Computed values

crystal & space group & method & E_form [eV per atom] \\
\hline
Ba3Pd7Ag2 & R-3m & DFT-r2SCAN & -0.53 \\
Zr2Ni3Ge & P6_3/mmc & DFT-r2SCAN & -0.55 \\